Computed values

Ba3Sc2Bi4 (C2/m), (010) surface, 4.9 Å film
functional: HISS
theoretical E_g: 1.35 eV